At the rev-vdW-DF2 level, BF* → B* + F* on B-precovered Mo(321) (23.4 B atoms/nm²) (surface cell area 1.11 nm²) (remark: this method missed its lab check on clean surfaces' barriers; the surface itself rearranges; the layer rearranges into a lower form than its reference; the layer has a lower arrangement that the search missed) shows an activation energy of the reverse reaction from the separately adsorbed products of 0.58 eV.